* GaInN2 (space group P-4m2), at 1.5 GPa: DFT-r2SCAN volume per atom 13.2 Å³ per atom
* MnMgSSe, sheet, on the lattice of MnFeSSe: DFT-HSE06 largest local magnetic moment (spin contribution) 4.282 μ_B
* In4Cu3Ni5 (space group #156): DFT-r2SCAN (remark: doubtful: it includes the strain energy of another functional's geometry) formation energy -0.03 eV atom⁻¹
* WNbTe4 (space group #187), +0.5% uniaxial strain along [1-100]: rev-vdW-DF2 density of states N(E) averaged over approximately EF ± 0.2 eV 0.583 states/eV per atom, strain energy 0.154 meV per atom, uniaxial tensile stress (negative in compression) 0.504 GPa
* Ga8Se5S3 (space group #156): MACE-MPA-0+D3(BJ) (machine-learned potential) (remark: without LO-TO splitting) highest optical phonon frequency at Γ 329 cm⁻¹
* Ga2PAs (space group #156): r2SCAN+D4 minimum optical phonon frequency ω_min at the Γ point (imaginary modes negative) 97.01 cm⁻¹
* SiGe5N8 (space group #6), -0.5% uniaxial strain along [010]: DFT-PBEsol distance from germanium to the furthest atom in its first coordination sphere 1.872 Å, average lateral strain 0.102 %
* B4AlNAs4 (space group #160), on the lattice of B4AlNP4: DFT-PBEsol minimum optical phonon frequency ω_min at the Γ point (imaginary modes negative) 78.50 cm⁻¹
* HfZrTiN3 (space group P3m1), -1% uniaxial strain along [0001]: SevenNet-l3i5 (machine-learned potential) volume per atom 11.2 Å³ per atom
* ZrHf3N2 (space group #38), -3% biaxial strain in the (001) plane: DFT-PBE density of states N(E) averaged over approximately EF ± 0.2 eV 0.439 states/eV per atom, ⟨σ∥⟩ (tension positive) -14.12 GPa
* Al3InNAs3 (space group #8), +1% biaxial strain in the (001) plane: CHGNet 0.3.0 (machine-learned potential) volume per atom 21.3 Å³ per atom
* zinc-blende GaAs (space group F-43m), -2% biaxial strain in the (001) plane: DFT (LDA) electron effective mass 0.04 m₀; vs observed: unstrained GaAs (cubic, F-43m): electron mass 0.067 m_e (300 K)